{"compound": "MnCoIn", "space_group": "I4mm", "method": "PET-OMat-S (machine-learned potential)", "formation energy [eV per atom]": 0.06}
{"compound": "Pb3Se4", "space_group": "C2/m", "method": "PET-OMAD-S (machine-learned potential)", "volume [Å³ per atom]": 29.6}
{"compound": "cubic Sc2O3", "space_group": "Ia-3", "method": "DFT (r2SCAN)", "calculated band gap [eV]": 4.42, "lab value": "band gap = 6.0 eV (cubic)"}
{"compound": "Ge6SSe2Te3", "space_group": "C2/m", "method": "DFT (r2SCAN)", "calculated smallest direct gap [eV]": 0.302}
{"compound": "GePb5C2", "space_group": "Pm", "method": "BEEF-vdW", "remark": "doubtful: the k-mesh, or the interpolation on it, may be too coarse", "density of states within about 0.2 eV of the Fermi level [states/eV per atom]": 0.406}
{"compound": "Sn2TaS3Se3", "space_group": "P3m1", "method": "vdW-DF3-opt1", "density of states within about 0.2 eV of the Fermi level [states/eV per atom]": 0.281}
{"compound": "Li2Mg2Ca3P4", "space_group": "P-3m1", "method": "hybrid DFT (HSE06)", "calculated smallest direct gap [eV]": 2.844, "median energy of the optical transitions [eV]": 5.035}
{"compound": "N", "space_group": "P21", "system": "at 3 GPa", "method": "r2SCAN+D3(BJ)", "volume [Å³ per atom]": 14.9}